Simulation summary

| crystal | symmetry | method | result |
|---|---|---|---|
| CoAm2(SO4)2(TeO3)2 | P-1 | r²SCAN+U | enthalpy of formation -2.0 eV per atom |
| Br6LiTl2V | P-1 | r²SCAN+U+rVV10 | occupied Br 4p band center relative to the valence band maximum -1.84 eV |